The reaction O-AlMe(OiPr)* + N2H4 → O-Al(OiPr)(NHNH2)* + CH4 (co-reactant's ligand exchange; following O-H* + AlMe2(OiPr) → O-AlMe(OiPr)* + CH4; the grafted Al is bonded to one O and one OH of the surface) on α-cristobalite SiO₂(101) slab with 4.9 single Si–OH groups per square nanometer of surface (A_cell = 1.63 nm²) was studied in transition-state theory on RPBE//r2SCAN+rVV10 (remark: r2SCAN+rVV10 missed its lab check on barriers), where its log10 of the rate constant (s⁻¹) for reaction from the adsorbed state at 300 °C equals 1.5 and its log10 of the rate constant (s⁻¹) for reaction from the adsorbed state at 400 °C equals 3.2.